Computed values

compound  case  theory  remark  result
Bi in place of Si at the interface of CoSi2(111) on Si(111), type A  0.65×10¹⁴ per cm²  r2SCAN  an idealized interface; this method failed its lab check  shift of the electron barrier (doped less clean) -0.04 eV
Nb3Te on 6H-SiC(0001)  -  r2SCAN with HSE06 band edges  this method failed its lab check  electron barrier 0.62 eV; hole barrier 2.29 eV